{"formula": "gaseous NbCl5(NMe3)", "case": "name: pentachloro(trimethylamine)niobium", "xc": "binary-encounter-Bethe (BEB) theory on G0W0 levels//ωB97X-D3(BJ)", "remark": "not checked against measurements", "total electron-impact ionization cross section at 12 eV [Å²]": 0.788, "total electron-impact ionization cross section at 15 eV [Å²]": 4.80, "total electron-impact ionization cross section at 20 eV [Å²]": 12.8, "total electron-impact ionization cross section at 30 eV [Å²]": 23.6, "total electron-impact ionization cross section at 50 eV [Å²]": 32.1, "total electron-impact ionization cross section at 70 eV [Å²]": 33.5}